triclinic SbP3O4F4 (P1) was studied in rVV10, where its lowest zone-centre optic mode frequency (negative when imaginary) equals 49.96 cm^-1.